Simulation summary

crystal  space group  theory  result
lithium copper sulfide LiCu₃S₂  Ibam  r²SCAN+rVV10  bulk modulus B 52 GPa
KAlH4  I41/a  PBE  calculated E_gap 4.78 eV